## Ho3TaO7 (space group C2221), (011) surface
r2SCAN meta-GGA results
remark: 4f levels left out
semilocal electron affinity: 2.55 eV
semilocal ionisation energy: 6.57 eV

## HfTaPd6 (space group P63/mmc), (10-10) surface
r2SCAN meta-GGA results
surface energy: 1.91 J/m2

## Ni4Al (space group I4/m, no. 87), (121) surface
r2SCAN meta-GGA results
work function: 4.93 eV

## fergusonite LuNbO4
r2SCAN meta-GGA results
volume: 11.9 Å³/atom